Simulation summary

Formula, Space group, System, Theory, Energy of formation [eV]
ScIn(BO3)2, "R-3, rhombohedral", "neutral oxygen vacancy, O-rich limit", r2SCAN, 6.1
Sr3Sn2Se5, C2/m, "neutral Se vacancy, Se-rich", r²SCAN+rVV10, 3.4